formula & space group & system & functional & result \\
\hline
tetragonal PdPtAgGa & I4/mmm & -2% equibiaxial strain in (001) & r²SCAN & lattice constant a 4.043 Å; lattice constant c 14.79 Å; density 13.16 g/cm³; mean distance to the nearest neighbour 2.655 Å; shortest distance from Pd to its first shell of neighbours 2.619 Å; longest distance from Pd to its first shell of neighbours 3.253 Å \\
PbHfSe3 & P-1 & - & AM05 & computed band gap 0.24 eV \\
cubic HfIrPdIn & F-43m & - & r²SCAN & density 14.23 g/cm³; mean distance to the nearest neighbour 2.820 Å; lattice constant a 6.513 Å; mean distance from the Pd site to its 8 nearest neighbours 2.820 Å \\
trigonal InGa3P4 & P3m1 & under biaxial strain of -3.6% in the (10-10) plane, other dimensions fixed & r²SCAN & mean distance to the nearest neighbour 2.320 Å; shortest distance from Ga to its first shell of neighbours 2.288 Å; longest distance from Ga to its first shell of neighbours 2.352 Å \\